Compound	Symmetry	Functional	Result
AlCoMn	I4mm, tetragonal	DFT-PBEsol	magnetic moment per atom 0.97 μB/atom
double perovskite Ba₂NbO₆Y	-	DFT-r2SCAN	lowest optical phonon frequency at Γ (imaginary shown as negative) -79.56 1/cm